cubic Fe in No. 225, (110)-oriented surface, 12.0 Å film | r²SCAN (remark: doubtful) | density of states within about 0.2 eV of the Fermi level 1.712 states/eV per atom
tetragonal MoSi$_{2}$, (001)-oriented surface, 3.9 Å film | vdW-DF-cx | density of states within about 0.2 eV of the Fermi level 1.266 states/eV per atom
cubic NiSiV in No. 216 | GGA-PBEsol | density of states within about 0.2 eV of the Fermi level 1.327 states/eV per atom | mean Fermi velocity 1.419 10⁵ m/s | spin polarisation near the Fermi level 78.58 % | shear modulus (Hill average) 80.11 GPa | Young's modulus (Hill average) 209.8 GPa | elastic constant C11 269.7 GPa
monoclinic HfSe$_{6}$TaZr in No. 8 | optB86b-vdW | density of states within about 0.2 eV of the Fermi level 0.324 states/eV per atom
Ti2Si3Ge in C2, (100) surface, 4.2 Å film | GGA-PBE | density of states within about 0.2 eV of the Fermi level 0.645 states/eV per atom
α-CTa$_{2}$ in No. 164, (10$\bar{1}$0)-oriented surface, 8.0 Å film | GGA-PBE | density of states within about 0.2 eV of the Fermi level 0.781 states/eV per atom
hexagonal SSeV in No. 186, two-dimensional crystal, 1 layer | LDA | density of states within about 0.2 eV of the Fermi level 0.762 states/eV per atom | spin polarisation near the Fermi level -7.92 % | largest spin moment on one atom 0.590 μB
tetragonal PSnSr in No. 129, (100)-oriented surface, 10.8 Å film | RPBE+D3 | density of states within about 0.2 eV of the Fermi level 0.332 states/eV per atom
4Hc-Se$_{2}$Ta in No. 186, two-dimensional crystal, 4 layers | LDA | density of states within about 0.2 eV of the Fermi level 0.788 states/eV per atom
marcasite-type NiSb$_{2}$, (010)-oriented surface, 12.7 Å film | r²SCAN | density of states within about 0.2 eV of the Fermi level 0.512 states/eV per atom
hexagonal CoPd in No. 187, (11$\bar{2}$0)-oriented surface, 6.6 Å film | GGA-PBEsol | density of states within about 0.2 eV of the Fermi level 1.323 states/eV per atom | spin polarisation near the Fermi level -73.17 % | largest spin moment on one atom 1.989 μB
AuAg in R-3m, (11-20) surface, 4.4 Å film | revPBE (remark: doubtful) | density of states within about 0.2 eV of the Fermi level 0.297 states/eV per atom
trigonal CTi$_{2}$ in No. 166, (11$\bar{2}$0)-oriented surface, 7.6 Å film | GGA-PBEsol | density of states within about 0.2 eV of the Fermi level 1.027 states/eV per atom
tetragonal LaMgSi in No. 109, (110)-oriented surface, 4.6 Å film | LDA | density of states within about 0.2 eV of the Fermi level 0.759 states/eV per atom
AgZr$_{2}$, (001)-oriented slab, about 12 Å thick, with Ti for the outermost Zr | WC (remark: doubtful) | density of states within about 0.2 eV of the Fermi level 0.828 states/eV per atom | spin polarisation near the Fermi level 29.00 %
trigonal Cu$_{2}$Mn in No. 164 | LDA | density of states within about 0.2 eV of the Fermi level 0.979 states/eV per atom | mean Fermi velocity 3.511 10⁵ m/s
tetragonal LaPd$_{2}$Sb$_{2}$ in No. 129 | r²SCAN | density of states within about 0.2 eV of the Fermi level 0.348 states/eV per atom
hexagonal In in No. 194, (10$\bar{1}$0)-oriented surface, 14.5 Å film | PBE+D3 | density of states within about 0.2 eV of the Fermi level 0.491 states/eV per atom
Ge$_{2}$NiTi, (110)-oriented slab, about 10 Å thick (on the ordered crystal's own axes), with Pt for the outermost Ni | GGA-PBEsol | density of states within about 0.2 eV of the Fermi level 0.643 states/eV per atom
Te, (001)-oriented slab, about 10 Å thick, with S for the outermost Te | r²SCAN (remark: doubtful) | density of states within about 0.2 eV of the Fermi level 0.995 states/eV per atom
rhombohedral Bi$_{8}$PdPt$_{3}$ in No. 148, (0001)-oriented surface, 11.7 Å film | GGA-PBE | density of states within about 0.2 eV of the Fermi level 0.537 states/eV per atom
β-brass (CuZn) in No. 221, (110)-oriented surface, 10.5 Å film | LDA | density of states within about 0.2 eV of the Fermi level 0.304 states/eV per atom
α-Bi$_{2}$Pd | LDA (remark: doubtful) | density of states within about 0.2 eV of the Fermi level 0.371 states/eV per atom
CuSe, (110) film, about 8 Å thick | revPBE | density of states within about 0.2 eV of the Fermi level 0.865 states/eV per atom